NiSi (Pnma), F-O pair (F off-centre on a vacant Si site and O off-centre on a vacant Ni site), MnP type structure, 96-site supercell, 2.47 Å apart, on lattice sites 2.26 Å apart, sharing no host neighbours, F beside 2 Ni, O beside 3 Si by r²SCAN -> shortest oxygen-silicon distance 1.79 Å, displacement of O from the ideal lattice site 1.08 Å